First-principles data

the reaction Zn(C2H5)2* → Zn(C2H5)* + C2H5* on Mo(110) precovered with 8.0 Cl per nm², 1.12 nm² cell by harmonic transition-state theory on optB88-vdW//rev-vdW-DF2 (remark: the same calculation in rev-vdW-DF2 missed its lab check on clean surfaces' barriers; the saddle has no imaginary mode on a rigid slab; the layer rearranges into a higher form than its reference, and a lower one may exist; may be too fast, as any rise to the separated fragments isn't counted) → log10 of the reaction probability per collision from the gas (300 °C, if the layer doesn't block it) -3.4